r2SCAN+rVV10 predicts that CTeO5 (P21/c) has a total magnetic moment per atom of 0.00 Bohr magnetons per atom.